Calculated properties

RPBE//rev-vdW-DF2 gives the reaction Ru(tmm)(CO)3* → Ru(CH2C(CH)CH2)(CO)3* + H* on Ru(0001) precovered with 3.8 NH per nm² (1.59 nm² cell, tmm: trimethylenemethane) an energy of the transition state relative to the gas-phase reactant of 0.14 eV and an energy of the transition state less that on the clean surface, both relative to the gas of 0.62 eV.
scalar-relativistic LDA gives an isolated pair of neutral B and Zr atoms (lowest electronic state found, relative to the separate atoms) (remark: not checked against measurements) an interaction energy (0.9 Å apart) of 56.57 eV, an interaction energy (1 Å apart) of 33.00 eV, an interaction energy (1.1 Å apart) of 18.89 eV, an interaction energy (1.2 Å apart) of 9.980 eV, an interaction energy (1.3 Å apart) of 4.518 eV and an interaction energy (1.4 Å apart) of 1.061 eV.
PBEsol on HSE06 geometries predicts that H_i-V_Ga in InGaZnO4 (No. 10) (Ga and Zn ordered in rows, charge -1, spin 1/2, about C1 symmetry, nucleus: H with 1 O at 0.98 Å, part of the defect, 2.71 Å from the atom with the most spin) (remark: this charge is never the stable one) has an isotropic ¹H hyperfine coupling a of 0.03 MHz, an axial ¹H hyperfine coupling b (A∥ = a + 2b) of 1.60 MHz and a net spin on the atom (in its Voronoi cell) of -0.001 electrons.
HSE06 on r2SCAN geometries gives a Ga atom (bonded to 4 O; 2.33 Å from the defect) at an O vacancy (charge +2; the missing O was bonded to 3 Ga; nearest metals Ga at 1.9 Å, Ga at 2.1 Å, Ga at 2.3 Å, Ga at 3.0 Å and Ga at 3.1 Å) in amorphous Ga2O3 (remark: such values missed their lab check; a learned potential made the glass; includes a lasting rearrangement of the glass) a quadrupole coupling C_Q of ⁷¹Ga of 30.6 MHz.
RPBE//rev-vdW-DF2 gives the reaction 9/2 [Cu(Me-amd)]2(g) + 9 [Al(CH3)2Cl]2(g) → Cu9Al4(s) + 9 Al(Me-amd)Cl2(g) + 5 Al(CH3)3(g) + 21 CH3(g) (Me-amd: N,N'-dimethylacetamidinate) (remark: this method missed its lab check, putting depositions too far uphill) an electronic reaction energy of 25.45 eV, a reaction free energy with each gas at 1 bar (200 °C) of 6.60 eV, a reaction free energy with each gas at 1 bar (300 °C) of 3.15 eV and a reaction free energy with each gas at 1 bar (400 °C) of -0.25 eV.
r2SCAN+rVV10 gives the reaction H2O(g) → O(surface) + H2(g) on initially unpassivated copper (111) surface with oxygen adsorbed to an areal density of 27.3 atoms/nm² (0.66 nm² surface cell) (remark: this method missed its lab check; a rebuilt layer, which a real surface needn't reach) a mean reaction energy (from zero up to this coverage) of 0.99 eV.
rev-vdW-DF2//r2SCAN+rVV10 predicts that the etch step (*O)3SiF + CF3(g) → (*O)2SiF• + *OCF3 (CF3• breaking the Si-O back bond, from the O side) on α-cristobalite SiO2(101) with 4.9 F per nm² (1.63 nm² cell) (remark: r2SCAN+rVV10 missed its lab check on barriers; other bonds change too; semilocal DFT tends to lower or remove radicals' barriers) has a reverse barrier of 2.12 eV.
r2SCAN+rVV10 gives a free-standing (101) slab of polar orthorhombic (Pca21) Hf0.5Zr0.5O2 with 8 cation layers (P ∥ c, alternating Hf/Zr planes, 1×2 cell, 1 adsorbed F⁻ (+ face) and 1 O → F (− face) per 74 Å²) (remark: not checked against measurements) a mean bond length in cation layer 7 (counted from the polarization's positive face) of 2.129 Å and a mean bond length in cation layer 8 (counted from the polarization's positive face) of 2.072 Å.
PBEsol predicts that monoclinic ZrO2, space group P21/c, doped with scandium (6.25% of cation sites) and containing 1.56% compensating oxygen vacancies (Zr30Sc2O63 SQS supercell, one configuration, matched to the polar phase's (111) plane at -1% biaxial strain, own lowest-energy orientation) (remark: not checked against measurements; the monoclinic phase is strongly distorted) has a mean static permittivity (at fixed strain) of 24.8, a static permittivity normal to the film (at fixed strain, with its long axis at about 55° to the film's normal, its twofold axis at about 55° to the film's normal and the normal within its acute angle) of 22.9, a mean optical permittivity of 5.25, a lowest principal static permittivity (at fixed strain) of 18.2, a middle principal static permittivity (at fixed strain) of 24.0 and a highest principal static permittivity (at fixed strain) of 32.2.
B2GP-PLYP-D3(BJ)//ωB97X-D3(BJ) predicts that gaseous HONO (name: nitrous acid) (remark: not checked against measurements) has an anion vertical detachment energy of 0.89 eV.
ωB97X-D3(BJ) predicts that gaseous PbH3 (name: lead trihydride) has a Hirshfeld charge on the Pb atom of 0.24 e, a Hirshfeld charge on each H atom of -0.08 e, a Hirshfeld spin population on the Pb atom of 0.75 and a Hirshfeld spin population on each H atom of 0.08.
ωB97M-V//ωB97X-D3(BJ) gives the gas-phase oxidative addition IrH(PF3)3 + H2 → IrH3(PF3)3 (remark: this method missed its lab check on transition metals' reaction enthalpies) a reaction enthalpy at 298 K of -126.9 kJ/mol, a Gibbs energy of reaction at 100 °C and 1 bar of -76.7 kJ/mol, a Gibbs energy of reaction at 200 °C and 1 bar of -62.9 kJ/mol, a Gibbs energy of reaction at 300 °C and 1 bar of -49.0 kJ/mol and a Gibbs energy of reaction at 400 °C and 1 bar of -35.0 kJ/mol.
optB88-vdW//rev-vdW-DF2 gives star-C4 adsorbed on Si-terminated Mo3Si(110) (star-C4: three bare carbon atoms around a fourth) (remark: the same calculation in rev-vdW-DF2 missed its lab check; the surface itself rearranges) a formation energy (against CH4(g) and H2(g)) of 8.31 eV.
HSE06 ΔSCF on r2SCAN+rVV10 geometries predicts that a C atom (in C5H9O2; bonded to H, O and 2 C) of reacted acetylacetone (enol) (turned into C5H9O2 (with H from the slab, on Si)) on Si(100)-(2×1) with the dangling bond of every dimer atom saturated by one H (surface coverage 0.85 nm⁻²) (remark: other products may be lower) has a core-level C 1s binding energy (from the vacuum level of the adsorbate-free surface, calibrated to one measured line) of 291.02 eV.
r2SCAN-D4//PBE0-D3(BJ) gives the gas-phase reaction AlCl3(PH3) → AlCl3 + PH3 (remark: this method missed its lab check) a bond dissociation enthalpy at 298 K of 80.3 kJ/mol.
scalar-relativistic MP2 predicts that an isolated Be⁰–Pd⁰ atom pair (ΔE = E_pair − ΣE_atom, lowest electronic state identified) (remark: not checked against measurements) has an interaction energy (0.9 Å apart) of 48.68 eV, an interaction energy (1 Å apart) of 28.21 eV, an interaction energy (1.1 Å apart) of 15.97 eV, an interaction energy (1.2 Å apart) of 8.574 eV, an interaction energy (1.3 Å apart) of 4.023 eV and an interaction energy (1.4 Å apart) of 1.196 eV.
HISS gives interstitial O in non-crystalline In-Ga oxide of metal ratio In:Ga = 1:5 (peroxide dumbbell when relaxed at charge 0, O–Ga 1.85/2.34 Å at one end, O–Ga 1.96 Å and O–In 2.18 Å at the other) (remark: a learned potential made the glass; not checked against measurements, and a related check on crystals missed; a single hole may be bound too weakly; one site in one model; includes a lasting rearrangement of the glass) an effective correlation energy U of -0.72 eV.
DD-r2SCAN predicts that N_i-H_i in GaN (ground-state structure at each charge state q) (remark: not checked against measurements) has a transition level above valence band (+1/0) of 1.97 eV, a pressure coefficient of the transition level's height above the valence band (+1/0) of -4 meV/GPa and a pressure coefficient of the transition level's depth below the conduction band (+1/0) of 41 meV/GPa.
PBEsol gives chlorine substituted for oxygen in a stack of orthorhombic Hf0.5Zr0.5O2 sandwiched between tungsten (001) electrodes (N = 7.5×10¹³ cm⁻², 2.3 Å from the electrode's outermost plane at interface 1, site with 2 Hf and 1 W bonds) (remark: one site in one model; includes a wider rearrangement of the stack; not checked against measurements) a formation energy at the electrode's Fermi level (against Cl2 molecules and O2 molecules) of 2.81 eV.
HISS predicts that arsenic substituting for a threefold-coordinated silicon atom bonded to three nitrogen atoms close to the interface of SiO2 on Si3N4 (d_int = 2.0 Å (in a-Si3N4, from interface #1)) (remark: one site in one model; the glass itself may hold the carrier; the defect moves or rebonds away from this site; the same calculation in HSE06 missed its lab check) has a transition level above valence band of amorphous Si3N4 (0/-2) of 4.48 eV.
r2SCAN molecular dynamics gives the Si primary knock-on atom (PKA) in Si3N4 (β-Si3N4 phase, one run, 74 eV primary knock-on atom with 4 bonds to N, 182 atoms, T = 0 K, initial velocity tilted ~3° from [-1010] and at 55° to one of its bond vectors, aimed 0.9 Å off the N atom 3.2 Å ahead) a time of the highest potential energy of 65.8 fs, a distance of the struck atom from its site (at the highest potential energy) of 5.11 Å, a closest N-N approach in the cell of 2.15 Å, a closest N-Si approach in the cell of 1.24 Å and a closest Si-Si approach in the cell of 1.63 Å.
PBEsol gives random substitution of nitrogen by oxygen in ZrN (No. 225) (12.0 defects per 100 lattice sites, i.e. 24% of the N sublattice) a shortest distance from O to the nearest O of 3.10 Å, a shortest distance from O to the nearest N of 3.10 Å, a shortest distance from O to the nearest Zr of 2.25 Å, a shortest distance from N to the nearest N of 3.18 Å, a shortest distance from N to the nearest Zr of 2.18 Å and a shortest distance from Zr to the nearest Zr of 3.02 Å.
optB88-vdW//rev-vdW-DF2 gives the Co(CO)(NO) adsorbate on the Co/Si-terminated CoSi2(110) facet (remark: the same calculation in rev-vdW-DF2 missed its lab check) a formation energy (against Co(s), CH4(g), H2O(g), NH3(g) and H2(g)) of 2.85 eV.
a collision-limit estimate on CCSD(T)//PBE0-D3(BJ) gives the gas-phase reaction GeBr2 → GeBr + Br (remark: not checked against measurements) a log10 of an upper bound on the high-pressure rate constant in s⁻¹ (200 °C) of -20.4, a log10 of an upper bound on the high-pressure rate constant in s⁻¹ (300 °C) of -14.1 and a log10 of an upper bound on the high-pressure rate constant in s⁻¹ (400 °C) of -9.7.